Computed values

intermetallic TiCo (Pm3̄m), -3% (001) biaxial strain | DFT-LDA (remark: not the ground state; doubtful) | net spin moment: 0.00 μ_B/atom
lanthanum hexaboride (Pm3̄m), in the unit cell of SrB₆ | DFT (PBEsol) | density of states within about 0.2 eV of the Fermi energy: 0.133 states/eV per atom
Ga4P2AsSb (I-4) | GFN1-xTB (tight binding) | atomic volume: 24.2 A^3/atom
ordered GeSe₀.₅Te₀.₅ (Pmn2₁), shear strain of +1.12% between the [001] and [010] directions | HSE06@PBE | calculated energy gap: 0.77 eV
ordered Sn₀.₂₅Si₀.₇₅O₂ (C2) | DFT (PBE) (remark: doubtful: it includes the strain energy of another functional's geometry) | ΔEf: -2.26 eV/atom
W3Ti4MoSi8 (Pm) | SevenNet-l3i5 (machine-learned potential) | ΔEf: -0.46 eV/atom
ordered Cd₀.₅Hg₀.₅Te (P3m1) | DFT (r2SCAN) | atomic volume: 35.5 A^3/atom
SbB3N4 (Pmm2) | PBE+D3(BJ) | atomic volume: 13.1 A^3/atom
K₂ZnO₂ (potassium zinc oxide) (Immm) | DFT (PBEsol) (remark: doubtful) | directionally averaged hole effective mass (harmonic mean): 1.728 m0
Nd₂NiO₄ (neodymium nickel oxide) (Fmmm), at 10 GPa | DFT (PBEsol) | a-axis lattice constant: 5.174 Å | lattice constant b: 5.224 Å | c-axis length: 12.01 Å | mass per unit volume: 8.413 g/cm³ | average nearest-neighbor distance ⟨dNN⟩: 2.032 Å | shortest Nd–neighbor distance in the first coordination shell: 2.236 Å
ordered Ta₀.₄Nb₀.₆As (C2/m) | DFT (r2SCAN) | shortest Ta–neighbor distance in the first coordination shell: 2.569 Å | longest Ta–X distance (X = first-shell neighbor): 2.955 Å
intermetallic AuAg₂In (P3m1) | PET-OMat-S (machine-learned potential) | atomic volume: 19.6 A^3/atom